First-principles data

Calculations on the (001) surface of CaCl2-type CaBr2 (Pnnm) (4.3 Å film) with PBE+D3(BJ) (remark: doubtful: it includes the strain energy of another functional's geometry) yield a surface energy of 0.36 J/m2.
With LDA, we obtain for a (001)-oriented B20 cobalt monosilicide surface (8.8-Å-thick slab) a work function of 4.73 eV. As measured, CoSi (P213) has a work function of 4.87 eV (polycrystal).
Calculations on a neutral nitrogen monovacancy (V(N)) in δ′-dititanium nitride (30-atom cell, Ti-rich growth conditions) with SevenNet-0 (machine-learned potential) yield a formation energy of 0.30 eV.
With GGA-PBEsol, we obtain for WTaSeTe3 (Pm) a lattice constant a of 6.301 Å, a lattice constant b of 3.426 Å, a lattice constant c of 13.34 Å, a density of 9.537 g/cm³, a mean distance to the nearest neighbour of 2.693 Å and a β of the conventional cell of 90.58 °.
Calculations on N substituting for O (site 3 of 4) in SnSiO4 (Pc) (6.25% N) with r²SCAN yield a lattice constant a of 5.265 Å, a lattice constant b of 5.370 Å, a lattice constant c of 9.062 Å, a mean distance from the doped site to its nearest neighbour of 1.744 Å and a change in volume per atom of 0.695 %.
Calculations on the (010) surface of Cd2HgSTe2 (Imm2) (4.5 Å film) with r²SCAN yield a mean distance to the nearest neighbour of 2.628 Å, a distance between the film's outermost nuclei of 3.628 Å and a shortest distance between two atoms of 2.461 Å.
Calculations on a film with its surfaces parallel to the (0001) planes of Sn2Cr (≈10-Å-thick layer) with GGA-PBEsol yield a work function of 4.17 eV.
Calculations on an ultrathin sheet of ordered Sn0.5Ge0.5Se with GGA-PBEsol (remark: doubtful) yield an electron affinity of 3.75 eV.
Calculations on Sn3Ge4SiC2 (Cm) with MACE-MPA-0 (machine-learned potential) yield a longitudinal speed of sound in a polycrystal of 4.454 km/s, a transverse speed of sound in a polycrystal of 2.264 km/s and an elastic Debye temperature of 274.3 K.
Calculations on a (100)-oriented In3As2Sb surface (I-4m2) (8.8-Å-thick slab) with GGA-PBEsol yield an electron affinity of 4.03 eV.
With r²SCAN, we obtain for a neutral aluminum interstitial (Al(i)) in ordered In0.8Al0.2As0.4Sb0.6 (Cm) (30-atom supercell, elemental reference states) (remark: doubtful: it includes the strain energy of another functional's geometry) a formation energy of 2.04 eV.
Calculations on PbMg2O4 (Fd-3m) with LDA yield a density of 6.559 g/cm³, a mean distance to the nearest neighbour of 2.060 Å, a lattice constant a of 8.652 Å and a mean distance from Mg to its 6 nearest neighbours of 2.059 Å.